| crystal | symmetry | theory | remark | result |
|---|---|---|---|---|
| CInTi2 | P6_3/mmc, No. 194 | r2SCAN meta-GGA | - | a-axis plasma energy 4.2 eV; ωp (E ∥ c) 1.8 eV |
| PbYbZn | P6_3mc, No. 186 | r2SCAN + spin-orbit coupling | The undoped crystal's own electrons and holes change the coefficient by 10 μV/K or more up to 10²¹ per cm³ at 300 K, up to 10²¹ at 600 K and up to 10²¹ at 900 K, and the second set's often at heavier doping and lower temperature too. Those values, of which some even have their sign reversed, hang on the overlap, and on giving electrons and holes the same relaxation time. r2SCAN can close a real gap | intrinsic a-axis thermopower at room temperature -60 uV/K; intrinsic a-axis thermopower at 600 K -70 uV/K; intrinsic a-axis thermopower at 900 K -70 uV/K; Seebeck coefficient Sc of the undoped material at room temperature -42 uV/K; Seebeck coefficient Sc of the undoped material at 600 K -62 uV/K; Seebeck coefficient Sc of the undoped material at 900 K -62 uV/K |